gas-phase dissociative ionization e⁻ + NbCl4(NEtMe) → NbCl4 + NEtMe⁺ (rearranged) + 2 e⁻
functional: B2GP-PLYP-D3(BJ)//ωB97X-D3(BJ)
remark: not checked against measurements
thermochemical onset at 0 K: 7.94 eV

gas-phase ion-pair formation e⁻ + Co(EtCp)F → Co(EtCp)⁺ + F⁻ + e⁻
functional: ωB97M-V//ωB97X-D3(BJ)
remark: not checked against measurements
thermochemical onset at 0 K: 8.58 eV

gas-phase dissociative ionization e⁻ + BMe2(NiPr2) → BMe(NiPr2) + CH3⁺ + 2 e⁻
functional: PBE0-D3(BJ)//ωB97X-D3(BJ)
remark: not checked against measurements
thermochemical onset at 0 K: 14.07 eV

gas-phase dissociative electron attachment e⁻ + ScH(NMe2)2 → Sc(NMe2)2 + H⁻
functional: PBE0-D3(BJ)//ωB97X-D3(BJ)
remark: not checked against measurements
thermochemical onset at 0 K: 2.46 eV

the gas-phase ion-pair formation e⁻ + LaCp2(SH) → LaCp(SH)⁺ + Cp⁻ + e⁻
functional: B2GP-PLYP-D3(BJ)//ωB97X-D3(BJ)
remark: not checked against measurements
thermochemical onset at 0 K: 7.82 eV

gas-phase ion-pair formation e⁻ + MgCpPh → MgCp⁺ + Ph⁻ + e⁻
functional: ωB97M-V//ωB97X-D3(BJ)
remark: not checked against measurements
thermochemical onset at 0 K: 8.58 eV

gas-phase ion-pair formation e⁻ + CoCp(thf) → Co(thf)⁺ + Cp⁻ + e⁻, thf: tetrahydrofuran
functional: r²SCAN-D4//ωB97X-D3(BJ)
remark: not checked against measurements
thermochemical onset at 0 K: 7.71 eV

the gas-phase dissociative electron attachment e⁻ + Zr(NHtBu)(OMe)3 → Zr(NHtBu)(OMe)2 + OCH3⁻
functional: r²SCAN-D4//ωB97X-D3(BJ)
remark: not checked against measurements
thermochemical onset at 0 K: 3.22 eV

the gas-phase dissociative ionization e⁻ + CoCl(CO)3 → CoCl(CO)2 + CO⁺ + 2 e⁻
functional: CCSD(T)//ωB97X-D3(BJ)
remark: not checked against measurements; some of this molecule's thresholds have a large triples correction; a ground state's spin is unsure
thermochemical onset at 0 K: 15.05 eV

gas-phase ion-pair formation e⁻ + ScCl2(NHtBu) → ScCl2⁻ + NHtBu⁺ (rearranged) + e⁻
functional: PBE0-D3(BJ)//ωB97X-D3(BJ)
remark: not checked against measurements
thermochemical onset at 0 K: 7.62 eV

the gas-phase dissociative ionization e⁻ + Te(OH)(OtBu) → Te(OtBu) + OH⁺ + 2 e⁻
functional: CCSD(T)//ωB97X-D3(BJ)
remark: not checked against measurements
thermochemical onset at 0 K: 15.84 eV

gas-phase dissociative electron attachment e⁻ + MgCl(OSiMe3) → MgCl + OSiMe3⁻
functional: CCSD(T)//ωB97X-D3(BJ)
remark: not checked against measurements
thermochemical onset at 0 K: 2.06 eV

gas-phase dissociative electron attachment e⁻ + LaH(NMe2)2 → La(NMe2)2⁻ + H
functional: CCSD(T)//ωB97X-D3(BJ)
remark: not checked against measurements
thermochemical onset at 0 K: 2.10 eV

gas-phase dissociative ionization e⁻ + Zn(SMe)2 → Zn(SMe) + SMe⁺ (rearranged) + 2 e⁻
functional: ωB97M-V//ωB97X-D3(BJ)
remark: not checked against measurements
thermochemical onset at 0 K: 11.14 eV

the gas-phase dissociative electron attachment e⁻ + LaCp2Br → LaCpBr⁻ + Cp
functional: B2GP-PLYP-D3(BJ)//ωB97X-D3(BJ)
remark: not checked against measurements
thermochemical onset at 0 K: 3.81 eV

the gas-phase dissociative electron attachment e⁻ + W(CO)4(NMe3) → W(CO)4⁻ + NMe3
functional: r²SCAN-D4//ωB97X-D3(BJ)
remark: not checked against measurements
thermochemical onset at 0 K: -0.40 eV